Calculated properties

According to DFT-r2SCAN, an As vacancy with added F near the interface of Al2O3 on As-terminated GaAs(001) (0.7 Å into the GaAs from interface 1, the upper As-terminated (001) face of GaAs against Al2O3) (remark: one site in one model; one charge is only metastable; its depth differs with its charge; the same calculation in HSE06 missed its lab check) has a transition level above valence band of GaAs (+2/0) of -0.42 eV and a transition level above valence band of GaAs (+1/0) of -1.16 eV. According to rev-vdW-DF2, the band of the symmetric C-H stretch of CH3 bonded to Si (the lower in wavenumber of 2 such; one mode per cell) at the reacting site after the step O-H* + O-SiMe2(NMe2)* → (O)2SiMe2* + HNMe2 (earlier: SiMe2(NMe2)2 binds at O-H and loses NMe2 as HNMe2) on amorphous InGaZnO4 with 6.9 OH per nm² (1.2 nm² cell) (remark: such values missed their lab check in r2SCAN+rVV10; one small patch, and a learned potential made the glass; the product may have lower forms) has a harmonic wavenumber of 2901 cm-1. According to r²SCAN-D4//ωB97X-D3(BJ), the gas-phase reaction Pt(CH3)2(cod) + AlI3 → Pt(CH3)I(cod) + Al(CH3)I2 (cod: 1,5-cyclooctadiene) (remark: not checked against measurements) has a reaction enthalpy at 298 K of -19.7 kJ/mol. At the r²SCAN+rVV10 level, the band of the bend of SiH bonded to three Si (8 modes per cell) beside the reacting site before the step SnCl4(g) → SnCl3* + Cl* (at two bonded surface atoms (bare Si and bare Si)) on H/Si(110) (H-capped everywhere but the reacting site) (1.3 nm² cell) shows a harmonic wavenumber (intensity-weighted mean) of 626 cm-1 and a harmonic wavenumber with D in place of H of 467 cm-1. At the DFT-r2SCAN level, an O atom (bonded to 4 In; to 5 In without the defect; 2.83 Å from the defect) at an O vacancy (charge 0; the missing O was bonded to 3 In and 1 Ga; nearest metals Ga at 1.6 Å, In at 2.0 Å, In at 2.3 Å, In at 2.7 Å and Ga at 3.4 Å) in amorphous In-Ga oxide (In:Ga = 3:1) (remark: not checked against measurements; a learned potential made the glass; it may ionize in a larger cell; with the core hole its sign may differ) shows an initial-state O 1s binding-energy shift (relative to its element's mean in the defect-free film) of 0.10 eV and an initial-state O 1s binding-energy shift (relative to the same atom without the defect) of 0.13 eV. According to DFT-r2SCAN, an O atom (bonded to 3 Ga at 1.85 to 2.08 Å) in Ga-Zn-O in the amorphous phase (Ga:Zn at. ratio 2:1) (defect-free, quenched sample 3) (remark: such values missed their lab check; a learned potential made the glass) has a quadrupole coupling C_Q of ¹⁷O of 5.63 MHz and a field-gradient asymmetry η of 0.49. At the rev-vdW-DF2 level, Ir(Me-amd) adsorbed on Si-terminated IrSi(011) (axes b < a < c) precovered with 15.3 Si per nm² (1.57 nm² cell, Me-amd: N,N'-dimethylacetamidinate) (remark: this method missed its lab check on clean surfaces; the surface itself rearranges; the layer rearranges into a higher form than its reference, and a lower one may exist; the layer is metastable) shows a formation energy (against Ir(s), CH4(g), NH3(g) and H2(g)) of 1.80 eV and a change in adsorption energy from the clean surface (positive if weaker) of -1.49 eV. According to DFT-r2SCAN, an O atom (bonded to 4 Zn; 3.60 Å from the defect) at interstitial H (charge +1; as a hydroxyl; nearest metals Zn at 2.3 Å, Zn at 2.4 Å, Ga at 2.5 Å, Zn at 2.5 Å and Zn at 2.5 Å) in Ga-Zn-O in the amorphous phase (Ga:Zn at. ratio 1:2) (remark: not checked against measurements; a learned potential made the glass; without the cell's charged background, about 0.2 eV higher per unit of positive charge; with the core hole its sign may differ) has an initial-state O 1s binding-energy shift (relative to its element's mean in the defect-free film) of 0.89 eV and an initial-state O 1s binding-energy shift (relative to the same atom without the defect) of 0.13 eV. At the rev-vdW-DF2 level, H transfer from adsorbed CH2CCHCCH2 to the Ni/Si-terminated NiSi(010) surface (unit cell with b < a < c) to give CH2CCHCCH* and H* (remark: this method missed its lab check; the barrier may be too low, as DFT didn't follow the whole path) shows an activation barrier from the adsorbed reactant of 1.28 eV. According to binary-encounter-Bethe (BEB) theory on G0W0 levels//ωB97X-D3(BJ), gaseous TeF4 (name: tellurium tetrafluoride) (remark: not checked against measurements) has a total electron-impact ionization cross section at 200 eV of 7.55 Å², a total electron-impact ionization cross section at 500 eV of 4.94 Å² and a total electron-impact ionization cross section at 1000 eV of 3.13 Å². According to DFT-r2SCAN, a Zn atom (bonded to 3 O and 1 H; to 4 O without the defect; 1.67 Å from the defect) at an O vacancy holding one H (charge +1; as H on metal; the missing O was bonded to 1 Ga and 2 Zn; nearest metals Zn at 1.7 Å, Zn at 2.0 Å, Ga at 2.9 Å, Ga at 3.0 Å and Ga at 3.4 Å) in Ga-Zn-O in the amorphous phase (Ga:Zn at. ratio 1:1) (remark: not checked against measurements; a learned potential made the glass; without the cell's charged background, about 0.2 eV higher per unit of positive charge; with the core hole its sign may differ) has an initial-state Zn 1s binding-energy shift (relative to its element's mean in the defect-free film) of 0.86 eV and an initial-state Zn 1s binding-energy shift (relative to the same atom without the defect) of 0.80 eV. At the RPBE//rev-vdW-DF2 level, the dissociation of SiCl4* into SiCl3* and Cl* on the Si-terminated (112) surface of tetragonal WSi2 precovered with 14.5 Si/nm² (1.24 nm² cell) (remark: the search may have missed a lower arrangement of the layer; the saddle is mainly another motion than the bond's breaking) shows an energy of the transition state relative to the gas-phase reactant of 0.90 eV. According to harmonic transition-state theory on RPBE//rev-vdW-DF2, the elementary step HCOOH(ad) → HCOO(ad) + H(ad) on acac-modified Ir(211) (ligand density 1.6 nm⁻²) (1.82 nm² cell, acac: acetylacetonate) (remark: the layer has a lower arrangement that the search missed; counts from the reactant's rearranged layer; the top may be too high, as its layer is in a higher form than the reactant's; the search may have missed a lower arrangement of the layer; any barrier to entering the layer is left out) has a log10 of the reaction probability per collision from the gas (300 °C, if the layer doesn't block it) of -2.2. According to RPBE//rev-vdW-DF2, the reaction Rh(EtCp)(chd)* + O* → Rh(cyclo[CH2CHCHCHCHCH])(EtCp)* + OH* on Rh(211) precovered with 7.9 O per nm² (1.78 nm² cell, chd: 1,3-cyclohexadiene) (remark: the surface itself rearranges; the layer rearranges into a higher form than its reference, and a lower one may exist; the barrier may be too low, as DFT didn't follow the whole path; the clean surface's cell may differ in width) has an energy of the transition state less that on the clean surface, both relative to the gas of 2.33 eV. At the RPBE-D3//r²SCAN+rVV10 level, SiH2Cl2 adsorbed on AlN(0001) with OH on 3/4 of the top Al atoms and H2O on the remaining 1/4 (coverage 1.00 per nm², reacted: split into SiH2Cl (on O) and Cl (unbound), 1 Si-Cl bond opened) (remark: not checked against measurements; the slab has an unscreened polarization field; the surface is metastable, as it has a lower form; other products may be lower) shows a reactive adsorption energy from the gas (negative if exothermic) of -0.96 eV. According to HISS, the W vacancy (VW) in tungstenite (S2W) (space group P63/mmc, hexagonal) (net spin 0 μB at charge 0 and 1 μB at charge -1) (remark: such values missed their lab check) has an emission width at 0 K (hole capture at charge -1) of 0.10 eV. At the DFT-r2SCAN level, an ordered alloy formed by replacing 1 out of every 16 Mo atoms with Zr in Mo (space group Im-3m, cubic) (neutral Mo15Zr cell of symmetry Pm-3m) (remark: good to about 1 Å³) shows a volume change per Zr atom (from the pure host) of 4.8 Å³. According to r²SCAN+rVV10, the reaction HBr(g) → Br(surface) + 1/2 H2(g) on CoSi2(111) with an Si-Co-Si surface trilayer, originally bare, with an adsorbed Br density of 12.8 atoms nm⁻² (1.10 nm² cell) (remark: not checked against measurements; a rebuilt layer, which a real surface needn't reach) has a mean reaction energy (from zero up to this coverage) of -0.96 eV. According to r²SCAN+rVV10, the reaction C(CH3)3* → H* + CH2C(CH3)2(g) (β-hydride elimination; the group's β H atom goes to a surface P atom that is bonded to its site) at the two atoms of one dimer (In-C(CH3)3 and bare P) on otherwise clean (2×4)-reconstructed (001) surface of InP with mixed dimers (2.77 nm² cell) has a zero-point correction to the activation barrier of -0.17 eV and a zero-point correction to the reaction energy (to the separated products) of -0.12 eV. At the rev-vdW-DF2 level, the reaction AlH(N(CH3)2)2* → AlH(N(CH3)2)* + N(CH3)2* on Al-terminated NiAl(100) (remark: this method missed its lab check) shows an activation barrier from the adsorbed reactant of 0.87 eV and an energy of the transition state relative to the gas-phase reactant of -2.58 eV. At the DFT-HSE06 level, the C_Si substitutional defect near the SiO2-on-4H-SiC polar-face interfaces (model 3) (0.8 Å into the 4H-SiC from interface 1, the Si face, (0001), of 4H-SiC against SiO2, at a site bonded to 3 C + 1 O) (remark: one site in one model; this method missed its lab check) shows a transition level above valence band of 4H-SiC (0/-1) of 2.38 eV, a transition level below conduction band of 4H-SiC (0/-1) of 0.75 eV, a transition level above valence band of amorphous SiO2 (0/-1) of 4.90 eV, a transition level below conduction band of amorphous SiO2 (0/-1) of 2.57 eV, a transition level above valence band of 4H-SiC (-1/-2) of 3.01 eV and a transition level below conduction band of 4H-SiC (-1/-2) of 0.12 eV. At the DFT-r2SCAN level, Sn on C's site next to a vacancy of C in C (space group Fd-3m) (in its lowest form at each charge) shows a lowest principal value of the elastic dipole (positive if it expands the crystal) (charge 0) of 1.8 eV, a middle principal value of the elastic dipole (positive if it expands the crystal) (charge 0) of 43.5 eV and a highest principal value of the elastic dipole (positive if it expands the crystal) (charge 0) of 43.5 eV. At the r²SCAN+rVV10 level, a Si dangling bond backed by two Si and one Ge near the interface of the HfO2/SiO2 stack on Si0.75Ge0.25(001) strained to Si (0.4 Å into the Si0.75Ge0.25 from interface 1, the upper (001) face of Si0.75Ge0.25 against SiO2, total charge 0, reaction: Si-H + H2O → Si-OH + H2) (remark: one path at one site in one model; the products have a lower arrangement; not checked against measurements) shows an energy of the final state relative to the neutral passivated site alone and H2O in the gas of -0.35 eV. At the PBEsol on HSE06 geometries level, Sn on Hf's site next to interstitial Li in monoclinic HfO2 (space group P21/c) (charge 0, spin 1/2, about C1 symmetry, nucleus: O with 2 Hf at 2.03 to 2.12 Å, 1 Sn at 2.18 Å and 1 Li at 2.21 Å, 2.18 Å from the atom with the most spin) (remark: this charge is never the stable one) shows an isotropic ¹⁷O hyperfine coupling a of -78.1 MHz, an axial ¹⁷O hyperfine coupling b (A∥ = a + 2b) of -10.7 MHz, a quadrupole coupling eQVzz/h of ¹⁷O of -2.42 MHz and a net spin on the atom (in its Voronoi cell) of 0.077 electrons. At the r²SCAN+rVV10 level, perovskite-phase SrZrO3 with 2 indium substituted for zirconium and 1 oxygen vacancy for every 8 formula units (lowest arrangement found, stress-free, space group Pm) (remark: not checked against measurements) shows a largest displacement of O from its ideal site of 0.60 Å. At the G₀W₀@r²SCAN + r²SCAN relaxation energies level, a Pd interstitial defect (Pd(i)) in c-BN (remark: a lower state may be missing; not converged with the cell's size; less sure for a partly filled d or f shell; the host's gap may be too narrow; not checked against measurements) shows a transition level above valence band (0/-2) of 5.26 eV. According to ωB97M-V/C-PCM//B3LYP-D4, HCl attack on an AlCl2(H2O)-AsH2 cluster representing AlAs with Al–As bond rupture in aqueous medium (3 further explicit waters, etchant at 1 mol/L, its parts already together, a path on which the metal first binds the new group) (remark: this method missed its lab check; the metal has fewer neighbors than in many solids, so may react far more easily than its film; the metal may hold too few waters; ωB97M-V's barriers on metals are below measured ones) has a Gibbs energy barrier at 25 °C (largest rise from the reactants or any minimum reached first) of 45.6 kJ/mol and a log10 of the Eyring rate per bond in s⁻¹ (25 °C, 1 mol/L of preassociated etchant) of 4.8. At the DD-r²SCAN + one-dimensional multiphonon theory with HSE06 coupling level, a Mn-for-In substitution (MnIn) in bixbyite In2O3 (space group Ia-3, cubic) (on the In site with 6 O neighbours at a mean 2.19 Å, net spin 3 μB at charge +1 and 4 μB at charge 0, in a metastable form at charge +1) (remark: from an extrapolated curve; other routes probably dominate; depends on where the coupling is taken; such values missed their lab check badly, and real capture can be far faster) shows a direct multiphonon capture cross-section at 300 K (electron capture at charge +1) of 1.7e-17 cm². According to DD-r²SCAN, the H–vacancy complex (H(i)–V(Ga)) in cubic AsGa (in its lowest form at each charge) has a relaxation volume (charge -1, Fermi level at the valence band top) of -6.3 Å³, a relaxation volume (charge -1, Fermi level at the conduction band bottom) of -24.5 Å³, a slope of the formation energy with tensile biaxial strain in the (001) plane (charge -1, Fermi level at the valence band top, minimum over orientations) of 12 meV/%, a slope of the formation energy with tensile biaxial strain in the (001) plane (charge -1, Fermi level at the valence band top, maximum over orientations) of 45 meV/%, a slope of the formation energy with tensile strain under uniaxial stress along [110] (charge -1, Fermi level at the valence band top, minimum over orientations) of -11 meV/% and a slope of the formation energy with tensile strain under uniaxial stress along [110] (charge -1, Fermi level at the valence band top, maximum over orientations) of 37 meV/%. According to LAK on r²SCAN geometries, an H atom (of a hydroxyl; nearest O at 1.023 and 1.45 Å; its O has Ga at 1.88 Å (which has 4 O), Zn at 2.15 Å (5 O), In at 2.32 Å (6 O)) at interstitial H (charge +1; as a hydroxyl; nearest metals In at 2.5 Å, Ga at 2.6 Å, Zn at 2.6 Å, In at 2.6 Å and In at 2.7 Å) in a-In–Ga–Zn–O with cation ratio In:Ga:Zn = 3:1:1 (remark: such values missed their lab check, which had only other elements; a learned potential made the glass) has a quadrupole coupling C_Q of ²H of 0.135 MHz and a field-gradient asymmetry η of 0.05. At the optB88-vdW on rev-vdW-DF2 geometries level, an ordered monolayer of the carboxylic acid C11H5F17O2 (R-COOH → RCOO* + ½ H2, R = 1H,1H,2H,2H-perfluorodecyl) on bare Re(0001) (remark: not checked against measurements; a small difference, which magnifies errors) shows a reaction energy per added molecule (on going from 2.54 to 3.05 per nm², negative if favourable) of -3.1 eV and a reaction energy per added molecule (on going from 3.05 to 3.81 per nm², negative if favourable) of -2.7 eV. At the optB88-vdW//rev-vdW-DF2 level, decomposition of adsorbed CHC(C)O to adsorbed CCO and adsorbed CH on Al/Ru-terminated RuAl(110) (remark: not checked against measurements) shows a reaction energy (each species adsorbed separately) of -0.82 eV.